formula  space group  case  functional  remark  result
orthorhombic gallium orthovanadate  Cmmm  -  PET-OMat-S (machine-learned potential)  -  lowest optical phonon at the zone centre (negative if imaginary) -303.2 cm⁻¹
tetragonal Li8Ni  I4/mmm  -  MACE-MPA-0 (machine-learned potential)  -  lowest optical phonon at the zone centre (negative if imaginary) 121.1 cm⁻¹
Rb2K2HgP2  R-3m  -  PET-OMat-S (machine-learned potential)  -  lowest optical phonon at the zone centre (negative if imaginary) 41.46 cm⁻¹
Ta2Pt2Se5Te3  P3m1  -  rVV10  -  lowest optical phonon at the zone centre (negative if imaginary) 16.07 cm⁻¹
Li2KICl2  I-42m  -  PET-MAD-S 1.6 (machine-learned potential)  -  lowest optical phonon at the zone centre (negative if imaginary) 38.17 cm⁻¹
monoclinic Cd3SeTe5Zn3  P2/m  -  PET-OMAD-S (machine-learned potential)  -  lowest optical phonon at the zone centre (negative if imaginary) -55.04 cm⁻¹
tetragonal GaMg4Sn5  P4/mmm  -  PET-OMAD-S (machine-learned potential)  -  lowest optical phonon at the zone centre (negative if imaginary) 20.19 cm⁻¹
tetragonal InNaS2  I-42d  -  PET-OMat-S (machine-learned potential)  -  lowest optical phonon at the zone centre (negative if imaginary) 76.67 cm⁻¹
tetragonal BeTe2Zn  P-4m2  +0.75% (001) biaxial strain  GGA-PBEsol  -  lowest optical phonon at the zone centre (negative if imaginary) 72.12 cm⁻¹; mean electronic relative permittivity 8.227; long-wavelength refractive index (mean over directions) 2.868
tetragonal ordered Cs0.5K1.5S  P-4m2  -  GGA-PBEsol  -  lowest optical phonon at the zone centre (negative if imaginary) 56.11 cm⁻¹
Mg3MnO4  Cmmm  -  MACE-MPA-0 (machine-learned potential)  not the ground state  lowest optical phonon at the zone centre (negative if imaginary) 155.3 cm⁻¹
tetragonal ordered Sc4RuZn0.5Hg0.5  I4/mmm  -  PET-OMat-S (machine-learned potential)  -  lowest optical phonon at the zone centre (negative if imaginary) 58.18 cm⁻¹
tetragonal PdPtSi2  P4mm  -  GGA-PBEsol  -  lowest optical phonon at the zone centre (negative if imaginary) 118.4 cm⁻¹; reflectance at 589 nm 48.20 %; refractive index at 589 nm 3.838; extinction coefficient at 589 nm 2.497; refractive index at 193 nm 1.959; extinction coefficient at 193 nm 2.328
tetragonal Ge2LaPtSi  I4mm  -  HSE06  -  lowest optical phonon at the zone centre (negative if imaginary) 90.57 cm⁻¹
orthorhombic ordered MgTe0.2Se0.8  Immm  -  vdW-DF-cx  -  lowest optical phonon at the zone centre (negative if imaginary) 60.07 cm⁻¹
rhombohedral BiFeO6Y2  R3  -  GGA-PBEsol  not the ground state  lowest optical phonon at the zone centre (negative if imaginary) 110.0 cm⁻¹
Hf4MoGa  P4/mcc  -  SevenNet-0 (machine-learned potential)  -  lowest optical phonon at the zone centre (negative if imaginary) 51.95 cm⁻¹
cubic MoS4Tl4  P-43m  -  GGA-PBEsol  -  lowest optical phonon at the zone centre (negative if imaginary) 19.23 cm⁻¹
UAu2Ge2  I4/mmm  -  SevenNet-0 (machine-learned potential)  not the ground state  lowest optical phonon at the zone centre (negative if imaginary) 17.14 cm⁻¹
orthorhombic Pb3S4Zn  Pmm2  -  PET-OMat-S (machine-learned potential)  -  lowest optical phonon at the zone centre (negative if imaginary) -30.88 cm⁻¹
Ti2N2S  Cmc21  -2% uniaxial strain along [001]  GGA-PBEsol  -  lowest optical phonon at the zone centre (negative if imaginary) 68.38 cm⁻¹; mean electronic relative permittivity 8.141; long-wavelength refractive index (mean over directions) 2.853
cubic CoFeHfIn  F-43m  lattice parameters set to TiFeCoIn values  PET-OMat-S (machine-learned potential)  -  lowest optical phonon at the zone centre (negative if imaginary) 186.6 cm⁻¹
tetragonal PdSb3Sc2  P-4m2  -  GGA-PBEsol  -  lowest optical phonon at the zone centre (negative if imaginary) 55.10 cm⁻¹
tetragonal Al5Ni2RuTi2  P4/mmm  -  GGA-PBEsol  -  lowest optical phonon at the zone centre (negative if imaginary) 94.26 cm⁻¹
HfNi6Ge6  P6/mmm  -  GGA-PBEsol  -  lowest optical phonon at the zone centre (negative if imaginary) -55.96 cm⁻¹
monoclinic Mo5V2  C2/m  -  MACE-MPA-0 (machine-learned potential)  -  lowest optical phonon at the zone centre (negative if imaginary) 134.6 cm⁻¹
Rh4CoNiZn6  I4/mmm  -  MACE-MPA-0 (machine-learned potential)  -  lowest optical phonon at the zone centre (negative if imaginary) 78.80 cm⁻¹
phenanthrene (C14H10)  -  pressurized to 2 GPa  r2SCAN+D3(BJ)  -  lowest optical phonon at the zone centre (negative if imaginary) 38.27 cm⁻¹
rhombohedral elemental sulfur  -  pressurized to 0.5 GPa  r2SCAN+D3(BJ)  -  lowest optical phonon at the zone centre (negative if imaginary) 99.30 cm⁻¹
LiNi2Al  P4/mmm  -  SevenNet-l3i5 (machine-learned potential)  -  lowest optical phonon at the zone centre (negative if imaginary) 171.8 cm⁻¹
orthorhombic ordered InP0.2Sb0.8  Cmmm  -  PET-OMAD-S (machine-learned potential)  -  lowest optical phonon at the zone centre (negative if imaginary) -100.1 cm⁻¹
tetragonal Al2GaMg  I-4m2  -  MACE-MPA-0 (machine-learned potential)  -  lowest optical phonon at the zone centre (negative if imaginary) 124.5 cm⁻¹